Computed values

- GaN (P63mc) with Sn on 2.78% of the N sites (1.2×10²¹ cm⁻³), periodic array of neutral dopants, at the undoped r2SCAN lattice, no spin-orbit coupling: TASK on r²SCAN geometries (remark: not checked against measurements) theoretical mean energy of the lowest minority-spin Sn p level in the gap (above the valence band edge) 1.50 eV, theoretical bottom of the lowest minority-spin Sn p level in the gap (above the valence band edge) 1.37 eV, theoretical top of the lowest minority-spin Sn p level in the gap (above the valence band edge) 1.66 eV, filling of the lowest minority-spin Sn p level in the gap 100 %, share on Sn of the lowest minority-spin Sn p level in the gap 35 %